Calculated properties

According to r2SCAN+rVV10, the (311) surface of K5Hg2Te5 [C2/m] has an ionization potential (IP) of 4.12 eV. According to r²SCAN, the (102) surface of CdBeS2 [I-42d] has an ionization potential (IP) of 6.50 eV. According to r2SCAN+rVV10, a (001) slab of reidite (zirconium(IV) silicate) has an ionization potential (IP) of 7.74 eV. According to r²SCAN, IrNd6O12(0001) [R-3] (remark: 4f levels left out) has an ionization potential (IP) of 5.39 eV.